compound & space group & functional & result \\
\hline
PtS$_{2}$ & Pnma & DFT-r2SCAN & Pt–S nearest-neighbor distance 2.38 angstrom \\
LaNiAgGe$_{2}$ & I-4m2 & DFT-r2SCAN & Ag–Ge nearest-neighbor distance 2.52 angstrom; Ni–Ge nearest-neighbor distance 2.52 angstrom; La–Ge nearest-neighbor distance 3.30 angstrom \\
Zr$_{6}$PtSn$_{2}$ & P-62m & DFT-r2SCAN & Zr–Pt nearest-neighbor distance 2.71 angstrom; Zr–Sn nearest-neighbor distance 3.03 angstrom \\
La$_{2}$Pd$_{3}$Zn$_{5}$ & Ibam & DFT-r2SCAN & Pd–Zn nearest-neighbor distance 2.54 angstrom; minimum Zn–Zn interatomic distance 2.54 angstrom; La–Pd nearest-neighbor distance 3.13 angstrom \\
Hg$_{2}$VO$_{3}$(PO$_{4}$) & Cm & DFT-r2SCAN & P–O nearest-neighbor distance 1.53 angstrom; V–O nearest-neighbor distance 1.69 angstrom; Hg–O nearest-neighbor distance 2.21 angstrom \\
Li$_{3}$Pt$_{2}$Ge$_{2}$ & R-3m & DFT-r2SCAN & Pt–Ge nearest-neighbor distance 2.48 angstrom; Li–Pt nearest-neighbor distance 2.71 angstrom; minimum Li–Li interatomic distance 2.73 angstrom \\
C$_{15}$H$_{14}$N$_{4}$O & P2$_{1}$ & r²SCAN+rVV10 & C–H nearest-neighbor distance 1.08 angstrom; C–N nearest-neighbor distance 1.31 angstrom; minimum C–C interatomic distance 1.34 angstrom; C–O nearest-neighbor distance 1.36 angstrom; minimum N–N interatomic distance 1.36 angstrom \\
CaWB$_{4}$ & P6/mmm & DFT-r2SCAN & minimum B–B interatomic distance 1.77 angstrom; W–B nearest-neighbor distance 2.41 angstrom; Ca–B nearest-neighbor distance 2.71 angstrom \\